WC gives fcc Ca (No. 225) (+3% uniaxial strain along [111], other dimensions held) a theoretical band gap of 0.00 eV. Measurements on unstrained Ca (fcc, Fm-3m) find a band gap of 0 eV (a metal, no gap).
EAM (force field) gives NiAl7 (No. 225) a lowest optical phonon at the zone centre (negative if imaginary) of 115.2 cm⁻¹.
r²SCAN+D3(BJ) gives HfZrTiSeS5 (Cm) a density of 4.676 g/cm³, a mean distance to the nearest neighbour of 2.490 Å, a lattice constant a of 13.39 Å, a lattice constant b of 3.593 Å, a lattice constant c of 8.527 Å and a β of the conventional cell of 105.4 °.
DFT-LDA gives TaAu5 (No. 12) (+3% biaxial strain in the (001) plane, other dimensions held) a density of states within about 0.2 eV of the Fermi level of 0.486 states/eV per atom, an energy relative to the unstrained cell of 39.78 meV/atom and a mean in-plane stress, positive in tension of 11.56 GPa.
PET-MAD-S 1.6 (machine-learned potential) gives MoPtAl2 (No. 123) (remark: doubtful: it relaxed to a cell whose proportions differ from the given one's by over 8%) an elastic constant C44 of 109.2 GPa, a Poisson's ratio (Hill average) of 0.320, a longitudinal speed of sound in a polycrystal of 5.360 km/s, a transverse speed of sound in a polycrystal of 2.759 km/s and an elastic Debye temperature of 375.8 K.
WC gives RbAuICl (R3m) a mean electron mass of 0.62 m_e.
r²SCAN+SOC predicts that LaLiAuAg (No. 160) has an energy of formation of -0.41 eV/atom.
optB88-vdW predicts that BaGe2Br6 (No. 12) (remark: doubtful) has a hole mass (harmonic mean over directions) of 1.384 m_e.
DFT (PBEsol) predicts that Sr5Mg (No. 187) has a resistivity times mean free path, ρλ (along c) of 28.79 10⁻¹⁶ Ω m².
PET-OMat-S (machine-learned potential) gives Na2BeGeSe3S (P1) (-1.5% biaxial strain in the (001) plane) a volume of 23.6 Å³/atom.
GFN1-xTB (tight binding) predicts that B4P2AsSb (No. 160) has a lowest optical phonon at the zone centre (negative if imaginary) of 81.42 cm⁻¹.
PET-OMAD-S (machine-learned potential) predicts that BaPdZn2 (No. 166) (+1.2% biaxial strain in the (0001) plane) has a lowest optical phonon at the zone centre (negative if imaginary) of 59.13 cm⁻¹.
RS-DDH gives B2NP (No. 115) (+1.5% biaxial strain in the (110) plane) a theoretical band gap of 1.94 eV.
evGW0@r²SCAN predicts that Rb4Sr4AsPBi2 (No. 107) (on the lattice of Cs4Sr4AsPBi2) has a theoretical smallest direct gap of 1.575 eV.
BLYP gives CaZnGa2Al (No. 119) (+3% biaxial strain in the (001) plane, other dimensions held) a theoretical band gap of 0.00 eV.
SevenNet-l3i5 (machine-learned potential) predicts that Zr3Cu2 (No. 139) has a bulk modulus of 90 GPa.
r2SCAN meta-GGA predicts that MoMn3Ge2C2 (No. 156) has a density of 7.630 g/cm³, a mean distance to the nearest neighbour of 2.161 Å, a lattice constant a of 3.023 Å, a lattice constant c of 11.83 Å and a mean distance from the Mo site to its 3 nearest neighbours of 2.122 Å.
HSE06+D3(BJ) gives gamma-InSe (R3m) a theoretical band gap of 1.15 eV. In the lab, InSe (R3m) shows a band gap of 1.26 eV (γ, single crystal, 300 K, direct).
r2SCAN meta-GGA gives WPt2 (Immm) (+3% biaxial strain in the (001) plane, other dimensions held) a density of states within about 0.2 eV of the Fermi level of 0.566 states/eV per atom, a mean Fermi velocity of 5.469 10⁵ m/s, an energy relative to the unstrained cell of 57.99 meV/atom and a mean in-plane stress, positive in tension of 18.78 GPa.
PET-OMat-S (machine-learned potential) predicts that HfTiPd2W2 (No. 44) (remark: without LO-TO splitting) has a top optical phonon of 282 cm-1.
HSE06 hybrid DFT predicts that Cu2NiSiS3Te (No. 8) has a net moment of 0.25 μB/atom.
revPBE0 predicts that Mo2SSeTe2 (R3m) (+2.4% biaxial strain in the (0001) plane) has a theoretical band gap of 1.23 eV.
vdW-DF-cx predicts that ZrCl4 (No. 121) (remark: without LO-TO splitting) has a top optical phonon of 411 cm-1.
HSE06 hybrid DFT predicts that IrPt4 (No. 87) has a density of states within about 0.2 eV of the Fermi level of 1.022 states/eV per atom.